{"compound": "SnPtS2Se2", "space_group": "Cm, no. 8", "method": "rev-vdW-DF2", "remark": "doubtful: the gap is so narrow that the bands may be inverted", "effective mass of electrons [m0]": 0.35}
{"compound": "Ga3Al4N7", "space_group": "R3m, no. 160", "method": "OFR2", "mh* (harmonic average over directions) [m0]": 0.654}